Simulation summary

Formula  Space group  Case  Method  Result
L12 Mn3Sb  -  double counting: fixed, kelvin: 600  PBEsol+DMFT at 600 K with a fixed double counting, paramagnetic  gap in the paramagnetic DMFT spectral function 0.0 eV; max. long-lived local moment mz (DMFT, PM phase) 3.40 Bohr magnetons; largest instantaneous local magnetic moment along one axis from DMFT 3.59 Bohr magnetons
MnV11N6  Cm  double counting: following, bands: pbesol, kelvin: 600  PBEsol+DMFT at 600 K, paramagnetic  gap in the paramagnetic DMFT spectral function 0.0 eV; DMFT local moment m_loc on long timescales 1.88 Bohr magnetons; DMFT instantaneous local magnetic moment 2.67 Bohr magnetons